## Ta2Ti3Zr3N2 in Fmmm
r2SCAN+SOC results
remark: doubtful: the cell and its end members may not have kept one structure
mixing energy relative to Ti3TaN and Zr3TaN in the Pm-3m structure: 23.82 meV atom⁻¹